Computed values

Compound	Symmetry	Case	Method	Remark	Result
N(CH₃)₄⁺-assisted Si–O cleavage by aqueous OH⁻ in the Si(OH)F₂-OSi(OH)₃ model of SiO₂	-	3 further explicit waters, etchant at 1 mol/L, its parts already together, associative path	ωB97M-V/SMD//B3LYP-D4	this method missed its lab check	ΔG of the reactant complex vs. separated reactants (25 °C) -59.6 kJ/mol; free-energy difference at 25 °C (first intermediate, an adduct, minus separated reactants) -16.8 kJ/mol; G_rel of the 2nd TS (2 H transfers, T = 25 °C, zero at isolated reactants) -15.7 kJ/mol; relative free energy at 25 °C of the adduct formed as the second intermediate, with the sum of the isolated reactants set to zero -88.5 kJ/mol; Gibbs free energy of TS3 (Si-O bond cleavage) relative to the separated reactants at 25 °C -15.1 kJ/mol; G(product complex) − G(separated reactants) at 25 °C -40.4 kJ/mol
an extra La atom in amorphous Nb2O5	-	charge +3, Fermi level at mid-gap, mean over cells' lowest sites	r2SCAN meta-GGA	not checked against measurements; a learned potential made the glass; the glass settled further in some cells	dissolution energy relative to bulk La -8.82 eV; incorporation energy relative to an isolated La atom -12.75 eV
gas-phase ligand-exchange reaction MoH(O)₂Br + AlH₃ → MoH₂(O)₂ + AlH₂Br	-	-	ωB97M-V//ωB97X-D3(BJ)	not checked against measurements	Δ_rH(298 K) -12.7 kJ/mol; Gibbs free energy of the products relative to the reactants at 100 °C and 1 bar -15.0 kJ/mol; Gibbs free energy of the products relative to the reactants at 200 °C and 1 bar -15.5 kJ/mol; Gibbs free energy of the products relative to the reactants at 300 °C and 1 bar -16.1 kJ/mol; Gibbs free energy of the products relative to the reactants at 400 °C and 1 bar -16.6 kJ/mol
Si-rich a-SiN:H with 13 at.% H (Si₅₂N₅₆H₁₆ model)	-	reaction Si-Si + HCl → Si-Cl + H-Si of one molecule with one Si-Si bond, at one 2.41 Å bond picked as typical, with the attacked Si bonded to 1 H, 2 N and 1 Si, and the leaving Si to 3 N and 1 Si at angles of 107°, 110° and 111° to the bond	r2SCAN on r2SCAN+rVV10 geometries	not checked against measurements; the glass is a bond-switching model	pre-reaction complex (PRC) formation energy from the free gas molecule and the empty glass host 1.90 eV
Ge (Fd-3m) with V on 0.781% of the Ge sites (3.4×10²⁰ cm⁻³)	-	periodic array of neutral dopants, at the undoped r2SCAN lattice, no spin-orbit coupling, conduction band edge taken at L	LAK on r2SCAN geometries	not checked against measurements	height of the valence-band maximum (VBM) above the Fermi energy 0.175 eV; conduction band minimum relative to the Fermi level 1.003 eV
amorphous SiO₂ surface carrying 4.1 × 10¹⁴ OH/cm²	-	band of the C-C stretch of CH3 bonded to C (mixed with the C-C stretch of CH2 bonded to C and Si; one mode per cell) at the reacting site after the step O-H* + O-Si(nPr)Cl2* → (O)2Si(nPr)Cl* + HCl (earlier: Si(nPr)Cl3 binds at O-H and loses Cl as HCl), 1.5 nm² cell	rev-vdW-DF2	such values missed their lab check in r2SCAN+rVV10; one small patch, and a learned potential made the glass; the product may have lower forms	vibrational frequency in the harmonic approximation 1024 cm⁻¹
a-InZnO (In:Zn = 1:5)	-	O atom (bonded to 4 Zn at 1.94 to 2.03 Å), defect-free, quenched sample 3	r2SCAN meta-GGA	such values missed their lab check; a learned potential made the glass	oxygen-17 quadrupolar coupling C_Q -2.36 MHz; quadrupolar asymmetry parameter η_Q 0.67
β-phase Si₃N₄ (0001) surface functionalized with NH₂ at 6.0 groups/nm² and NH at 6.0 groups/nm²	-	etch step (*N)2(*NH)SiF + HF(g) → (*N)2SiF2···*NH2 (HF adding across the Si-N back bond (to *NH); biaxially strained by -2%), 1.44 nm² cell	transition-state theory on r2SCAN+rVV10	this method missed its lab check on barriers; a lower path may exist	log₁₀[k(25 °C)/s⁻¹] for reaction from the adsorbed complex -13.5; log₁₀[k(250 °C)/s⁻¹] for reaction from the adsorbed complex -2.3; log₁₀[k(600 °C)/s⁻¹] for reaction from the adsorbed complex 3.7
reaction MoOCl4(g) + 3 HCOOH(g) → Mo(s) + 3 CO2(g) + 4 HCl(g) + H2O(g)	-	-	ωB97M(2) with measured sublimation enthalpies	the same calculation in ωB97M-V missed its lab check	enthalpy of reaction at 298 K -0.85 eV
reaction Ir(MeCp)(cod)* → Ir(cyclo[C(CH2)CHCHCHCH])(cod)* + H* on Ir(111) precovered with 7.4 O per nm²	-	1.61 nm² cell, cod: 1,5-cyclooctadiene	harmonic transition-state theory on r2SCAN+rVV10//rev-vdW-DF2	the same calculation in rev-vdW-DF2 missed its lab check on clean surfaces' barriers; includes a transfer of charge that depends on the cell, and is probably overstated; may be too fast, as any rise to the separated fragments isn't counted	log10 of the forward rate coefficient in s⁻¹ at 200 °C 4.1; log10 of the forward rate coefficient in s⁻¹ at 300 °C 5.4; log10 of the forward rate coefficient in s⁻¹ at 400 °C 6.3
hexagonal La₂O₃	-	substitutional nitrogen impurity at the oxygen site (N(O)), net spin 2 μB at charge +3 and 1 μB at charge +2	HSE06 hybrid DFT	one charge is never the lowest (negative U); such energies were too low in their lab check	E_em^vert (e⁻ capture, initial q = +3) 2.35 eV; vertical excitation energy from the defect level to the CBM, initial charge state +2 4.95 eV
In-Ga-Zn oxide (amorphous, 1:1:4 metal atomic ratio)	-	Zn atom (bonded to 4 O; 2.35 Å from the defect) at an O vacancy holding one H (charge -1; as H on metal; the missing O was bonded to 1 In and 2 Zn; nearest metals Zn at 1.6 Å, Zn at 1.8 Å, In at 1.8 Å, Zn at 2.8 Å and In at 2.9 Å)	LAK on r2SCAN geometries	such values missed their lab check; a learned potential made the glass; metals trap two of the electrons, and in HSE06 such forms are almost never as stable as charge +1	C_Q(⁶⁷Zn) 13.4 MHz
cleavage of the Si–N bond of the silicon nitride cluster model Si(NH₂)₂(OH)-NHSiH₃ by HF in aqueous solution	-	2 further explicit waters, etchant at 1 mol/L, associative path	LC-ωPBE-D3(BJ)/SMD//B3LYP-D4	this method missed its lab check; in ωB97M-V/SMD it lies below a neighboring minimum, so is no barrier from that side	G_rel of the 2nd TS (H transfer, 25 °C, reference: reactants at infinite separation) -9.4 kJ/mol; TS3 free energy referenced to the free reactants (H transfer, 25 °C) -14.1 kJ/mol; Gibbs free energy of TS5 (H transfer) relative to the separated reactants at 25 °C -22.5 kJ/mol
(0001) LaF₃	-	ligand transfer F* + HI → I* + HF, which hands I to a top La atom (originally bonded to 9 F), 1.33 nm² cell	rev-vdW-DF2//r2SCAN+rVV10	r2SCAN+rVV10 missed its lab check on barriers; a higher saddle may lie on the way; a lower path may exist; other bonds change too; the saddle may be that of another motion	intrinsic barrier from the adsorbed state 0.06 eV; energy of the TS referenced to the separated reactants -0.20 eV; backward barrier from the adsorbed product state 0.31 eV
adsorbate-free (0001) surface of the α polymorph of Al₂O₃	-	band of the antisymmetric Mo-F stretch of F bonded to Mo (one mode per cell) at the reacting site after the step MoF6 → MoF5* + F*, 1.4 nm² cell	GGA-PBEsol	such values missed their lab check in r2SCAN+rVV10; the product may have lower forms; less sure, as it couples to atoms that were held	vibrational frequency in the harmonic approximation 622 cm⁻¹
interstitial H near the interfaces of HfO₂ on an interfacial SiO₂ layer on Si(001)	-	1.3 Å into the amorphous SiO2 from interface 1, the upper (001) face of Si against SiO2, bonded to 1 Si at charge +1, bonded to 1 Si at charge -1	TASK	one site in one model; shallow levels aren't counted; its rebonding leaves an atom further out short of a bond	equilibrium charge state at E_F = E_VBM of Si 1 e; charge state of lowest formation energy at the Si conduction band minimum -1 e
GeH(SiH₃)(OH)–SiH₃ + H₃O⁺(aq) (Ge–Si acid hydrolysis, SiGe cluster model)	-	3 further explicit waters, etchant at 1 mol/L, direct path with no adduct	PBE0-D3(BJ)/SMD//B3LYP-D4	this method missed its lab check; a structure keeps a stray imaginary mode; probably too high, as the hydronium must stay beside the bond	G(TS) − G(separated reactants) at 25 °C for forming Ge-O, breaking Ge-Si and transferring H 179.6 kJ/mol
formation of CH₃SiH(CH₃)SiF₂CH₃ from SiH(CH₃)₃ and SiF₂ via gas-phase insertion	-	-	CCSD(T)//ωB97X-D3(BJ)	the same calculation in ωB97M-V missed its lab check on activation energies	activation enthalpy at 298 K relative to the separated reactants on the singlet surface 132.9 kJ/mol
Mn diffusion along the coincidence interface of Cu(111) with C-terminated 3C-SiC(-1-1-1)	-	matched at 13:9 surface cells, rotated by 13.9°, SiC strained by -1.4% and -1.4%	RPBE	the same calculation in r2SCAN missed its lab check; an idealized interface	substitutional manganese energy relative to the most stable manganese state there 0.00 eV; energy of the Mn_Cu–V_Cu pair relative to the most stable Mn state there 0.36 eV
cubic InAl₃P₄	P4̄3m	substitutional calcium impurity at the aluminum site (Ca(Al)), an ordered alloy, in the growth that favours it most, with chemical potentials relative to the elements of -2.4 eV for Ca and -1.25 eV for Al	r2SCAN with HSE06 band edges	not converged with the cell's size; the defect may not keep this charge in a larger cell; not checked against measurements	formation energy at the VBM for charge state +1 3.04 eV
In-Ga-Zn oxide (amorphous, 1:3:6 metal atomic ratio)	-	O atom (neighbours Ga at 1.90 Å (which has 4 O), Zn at 1.97 Å (4 O), Zn at 1.98 Å (4 O), Zn at 2.06 Å (3 O); 2.71 Å from the defect) at an O vacancy holding one H (charge +1; as H on metal; the missing O was bonded to 4 Zn; nearest metals Zn at 2.0 Å, Zn at 2.0 Å, Zn at 2.9 Å, Zn at 2.9 Å and Zn at 3.3 Å)	HSE06 on r2SCAN geometries	such values missed their lab check; a learned potential made the glass	oxygen-17 quadrupolar coupling C_Q -2.83 MHz; quadrupolar asymmetry parameter η_Q 0.75
near-interface In_Hf in an a-HfO₂/a-InGa₃Zn₂O₈ stack	-	5.7 Å into the amorphous HfO2 from interface 1, at a site bonded to 7 O	HISS	one site in one model; involves a charge at which the stack's own anions bond to each other; the same calculation in HSE06 missed its lab check	thermodynamic transition level ε(+1/-1) relative to the valence band maximum of amorphous InGa₃Zn₂O₈ 2.18 eV
ferroelectric LiTaO₃	-	nickel in an interstitial position (Niᵢ)	DD-RSH-CAM	a lower state may be missing; less sure for a partly filled d or f shell; this method missed its lab check	E_CBM - E(2+/0) 0.19 eV
Si-I	-	sulfur-tin pair (S(Si)–Sn(Si)), charge +1, spin 1/2, about C3v symmetry, nucleus: Si with 4 Si at 2.36 Å, 5.86 Å from the atom with the most spin, mean of 6 alike	DD-PBE0 on HSE06 geometries	probably depends on the cell's size; the isotropic part lacks core polarization	isotropic ²⁹Si hyperfine parameter A_iso -15.6 MHz; anisotropic ²⁹Si hyperfine constant b (A∥ = a + 2b) -0.48 MHz